DFT results

MACE-MPA-0 (machine-learned potential) predicts that orthorhombic Ti$_{3}$InN [Cmmm] has a bulk modulus of 114 GPa.
MACE-MPA-0 (machine-learned potential) predicts that hexagonal ZrTi$_{5}$O$_{6}$ [P-62m] has a bulk modulus of 175 GPa.
PET-MAD-S 1.6 (machine-learned potential) gives tetragonal Na$_{2}$Ba$_{2}$BiSb [P-4m2] a bulk modulus of 22 GPa.
DFT-PBEsol predicts that monoclinic Al$_{4}$SbAs$_{3}$ [P2$_{1}$] has a bulk modulus of 65 GPa.
MACE-MPA-0 (machine-learned potential) predicts that orthorhombic Ca$_{2}$ScN$_{3}$ [Immm] has a bulk modulus of 105 GPa.
SevenNet-l3i5 (machine-learned potential) predicts that triclinic Nb$_{2}$MoO$_{8}$ [P1] has a bulk modulus of 120 GPa.
DFT-PBEsol gives CaCuB [P-6m2] a bulk modulus of 86 GPa.
PET-OMat-S+D3(BJ) (machine-learned potential) gives trigonal Cd$_{4}$S$_{2}$SeTe [P3m1] a bulk modulus of 50 GPa.